Computed values

Compound & Space group & Case & Theory & Remark & Result \\
\hline
orthorhombic RhSi & Pnma, #62 & Mo on the Rh site & optB86b-vdW on r2SCAN geometries & not checked against measurements & dissolution energy of Mo with elemental bulk Mo and Rh as reference states 1.87 eV \\
cubic Al$_2$Au & Fm$\bar{3}$m, #225 & B bound to the Al vacancy, B next to 7 Al and 1 Au, one Au atom moved from its own site to a site of Al, including the vacancy's formation, B taken from B2H6 with release of H2, removed Al referred to the pure element & PBEsol on rescaled r2SCAN geometries & not checked against measurements & solution energy E$_{sol}$ excluding zero-point energy 2.40 eV; impurity solution energy after r2SCAN zero-point correction 2.03 eV \\
tetragonal WSi$_2$ & I4/mmm, #139 & C bound to the Si vacancy, C next to 1 Si and 4 W, including the vacancy's formation, C taken from CH4 with release of H2, removed Si referred to the pure element & PBEsol on rescaled r2SCAN geometries & not checked against measurements; vacancy energies converge slowly with the cell's size in this crystal & solution energy E$_{sol}$ excluding zero-point energy 5.10 eV; impurity solution energy after r2SCAN zero-point correction 4.51 eV \\
amorphous-phase GeO$_2$ & - & one Ar atom, at one cell's lowest site, centred 3.25 Å from the nearest atom of the undisturbed glass, closest contact Ar to O 3.29 Å & r2SCAN on r2SCAN+rVV10 geometries & not checked against measurements; a learned potential made the glass & incorporation energy E$_{inc}$ (free-gas reference, negative means bound) -0.09 eV \\
an extra La atom in amorphous Y2Si2O7 & - & charge +1, Fermi level at mid-gap, mean over cells' lowest sites & HSE06 on r2SCAN geometries & not checked against measurements; a learned potential made the glass & solution energy (atomic La reference) -6.47 eV \\
added Zr atom in a-Ru$_{70}$Ta$_{30}$ & - & relaxed from the largest voids, mean over sites & r2SCAN & not checked against measurements; a learned potential made the glass & E$_{sol}$ (ref. bulk Zr) -0.52 eV; solution energy at the transition state of the lowest-barrier hop (bulk Zr reference) 1.49 eV \\
tetragonal W$_2$N & I4$_1$/amd, #141 & Si interstitial & RPBE on r2SCAN geometries & not checked against measurements; the host's order may not be its lowest; a lower, disordered structure isn't counted & dissolution energy of Si, referenced to bulk Si 3.94 eV \\
hexagonal VN & P$\bar{6}$m2, #187 & Pt on the N site, rich limits set by the pure elements or spontaneous vacancies, ignoring other compounds & PBEsol on r2SCAN geometries & not checked against measurements; may not be converged with the cell's size & heat of solution of bulk platinum at the V-rich limit 7.43 eV; heat of solution of bulk platinum at the N-rich limit 10.19 eV \\
Mo2C & Pbcn & Hf on Mo's site, rich limits set by the pure elements or spontaneous vacancies, ignoring other compounds & r2SCAN & not checked against measurements & heat of solution of bulk hafnium at the Mo-rich limit -1.14 eV; heat of solution of bulk hafnium at the C-rich limit -1.39 eV \\
NbSi2 & P6222 & interstitial Au & optB86b-vdW on r2SCAN geometries & not checked against measurements & dissolution energy of Au, referenced to bulk Au 3.95 eV \\
orthorhombic IrSi & Pnma, #62 & Ge on the Si site & optB86b-vdW on r2SCAN geometries & not checked against measurements & dissolution energy of Ge with elemental bulk Ge and Si as reference states 0.72 eV \\
an extra K atom in amorphous TaC & - & relaxed from the largest voids, mean over sites & RPBE on r2SCAN geometries & not checked against measurements; a learned potential made the glass; an estimate, as the glass settled further at some sites; the glass settled further at some sites & E$_{sol}$ (ref. bulk K) 2.63 eV \\
an extra Ta atom in amorphous Al2O3 & - & charge +3, Fermi level at mid-gap, mean over cells' lowest sites & r2SCAN & not checked against measurements; a learned potential made the glass & E$_{sol}$ (ref. bulk Ta) 1.46 eV; solution energy (atomic Ta reference) -6.46 eV \\
cubic AlIr & Pm$\bar{3}$m, #221 & Ru on the Ir site & r2SCAN & not checked against measurements; the ideal crystal is unstable in this method & dissolution energy of Ru with elemental bulk Ru and Ir as reference states -0.31 eV \\
NiSi & Pnma & interstitial Ir & RPBE on r2SCAN geometries & not checked against measurements; it pushes an atom of Ni off its site & dissolution energy of Ir, referenced to bulk Ir 0.16 eV \\
Ta2AlC & P63/mmc & F trapped at a vacancy of Al, F next to 2 Al and 2 Ta, including the vacancy's formation, F taken from F2 gas, removed Al referred to the pure element & RPBE on rescaled r2SCAN geometries & not checked against measurements & solution energy E$_{sol}$ excluding zero-point energy -0.13 eV; impurity solution energy after r2SCAN zero-point correction -0.11 eV \\